Calculated properties

r2SCAN predicts that monoclinic Sr2CaPbSe4 in #10 has a hole mass (harmonic mean over directions) of 0.667 m_e, a shear modulus (Hill average) of 29.90 GPa, a Young's modulus (Hill average) of 74.32 GPa, a Poisson's ratio (Hill average) of 0.243, a longitudinal speed of sound in a polycrystal of 4.117 km/s and a transverse speed of sound in a polycrystal of 2.400 km/s.

PBEsol gives a (111) slab of Hf2Co6B (about 9 Å thick (on the ordered crystal's own axes)) a lattice constant a of 5.260 Å, a mean distance to the nearest neighbour of 2.080 Å and a height between the outermost atoms of 6.456 Å.

PBEsol+D3(BJ)-ATM gives the (100) surface of U2Pt2In in P4/mbm (7.7 Å film) (remark: not the ground state) a surface energy of 2.47 J/m².

LDA predicts that the monoclinic CsTlF2 (001) surface in #12 (16.2 Å film) has an ionization potential of 5.64 eV.